Computed values

## GaOF (Pmn21)
DFT-r2SCAN results
ΔEf: -2.41 eV/atom

## PbYO2Cl (I4mm, #107)
DFT-r2SCAN results
net magnetization: 0.00 μ_B/atom

## SrSnS3 (Pnma, #62)
HSE06+D3 results
calculated E_gap: 1.62 eV

## CuGa2Ge2P5 (C2, #5)
DFT-HSE06 results
calculated E_gap: 1.48 eV

## RbC2O2 (C2/m)
DFT-r2SCAN results
net magnetization: 0.00 μ_B/atom

## Ca3Ga2N4 (C2/c, #15)
DFT-r2SCAN results
ε(0): 18.6

## CuFeSe2 (I-42d)
r²SCAN+rVV10 results
largest principal effective mass of holes: 1.32 mₑ
VB1–VB2 splitting at the VBM: 0.09 eV
closest approach in energy of the next band to the lowest conduction band in the vicinity of the CBM: 0.06 eV
minimum energy spacing between the highest and second-highest valence bands near the band edge: 0.01 eV

## Ca3BN4 (Pmmm, #47)
DFT-PBEsol results
net magnetization: 0.00 μ_B/atom

## YCI (C2/m, #12)
r²SCAN+rVV10 results
ΔEf: -1.06 eV/atom

## In6WO12 (R-3)
r²SCAN, of the electrons alone, at long wavelengths results
optical index n: 2.198
optical birefringence: 0.062

## LiMgGaTeO6 (R3, #146)
DFT-HSE06 results
ΔEf: -1.79 eV/atom

## HfSb2Se5 (P-3m1, #164)
r²SCAN+D4 results
ΔEf: -0.72 eV/atom